Calculated properties

HSE predicts that durangite (NaAl(AsO4)F) has a theoretical electronic band gap of 6.01 eV.

HSE predicts that CoInZrS3 in Cmcm has a theoretical electronic band gap of 1.11 eV.

HSE gives CrUMoO6 in P-31c a theoretical electronic band gap of 1.70 eV.

r²SCAN predicts that Pd4Au3Bi in #139 has a theoretical electronic band gap of 0.00 eV.

HSE predicts that SrCa7Mn6Ti2O23 in #1 has a theoretical electronic band gap of 0.00 eV.

HSE gives Fr5OsO6 in C2/m a theoretical electronic band gap of 1.23 eV.

r2SCAN+rVV10 gives K2CeCl8 in #12 a theoretical electronic band gap of 1.54 eV.

HSE predicts that C6H9BrN2O6P2 in P-1 has a theoretical electronic band gap of 3.70 eV.

HSE predicts that Na4BiIn3S8 in #166 has a theoretical electronic band gap of 2.03 eV.

r²SCAN predicts that Y5PdIn4 in #123 has a theoretical electronic band gap of 0.00 eV.

HSE predicts that Cs2K2ZnBi2 in R-3m has a theoretical electronic band gap of 1.13 eV.

HSE predicts that ordered Sr0.5Ca0.5RhN in #115 has a theoretical electronic band gap of 0.00 eV.

r²SCAN gives LuCo3B2 in #191 a theoretical electronic band gap of 0.00 eV. When it is measured, the band gap is 0 eV (a metal, no gap).

HSE predicts that ordered AgSn0.5Si0.5S2 in #31 has a theoretical electronic band gap of 2.43 eV.

r²SCAN predicts that Ba2Mg4InSn3 in P-4m2 has a theoretical electronic band gap of 0.00 eV.

r²SCAN predicts that Au2Sb in #63 has a theoretical electronic band gap of 0.00 eV.

HSE predicts that NaTl3MnCl6 in #167 has a theoretical electronic band gap of 4.51 eV.

HSE predicts that Cs3TiTe3 in #12 has a theoretical electronic band gap of 1.87 eV.

HSE gives (NH4)2HPO4 in P21/c a theoretical electronic band gap of 6.85 eV.

HSE gives SrNdIO6 in P-31c (remark: 4f levels left out) a theoretical electronic band gap of 4.50 eV.

HSE predicts that Ca2Ni2Sn in #71 has a theoretical electronic band gap of 0.00 eV.

r2SCAN+U predicts that Ni7(TeO3)6Cl2 in R-3 has a theoretical electronic band gap of 3.34 eV.

r2SCAN+rVV10 predicts that C22H10F8 in #14 has a theoretical electronic band gap of 3.22 eV.

r²SCAN predicts that NaCrSeS in #160 has a theoretical electronic band gap of 1.39 eV.